1. Al<sub>2</sub>TeS<sub>4</sub> (C2/m): rMS-RPBEl hole mass (harmonic mean over directions) 1.039 m_e
2. Sr<sub>2</sub>AgO<sub>2</sub>I (R-3m), keeping the Sr<sub>2</sub>AgO<sub>2</sub>Br lattice: HSE06 calculated smallest direct gap 4.155 eV, hole mass (harmonic mean over directions) 0.622 m_e, median energy of the optical transitions 8.510 eV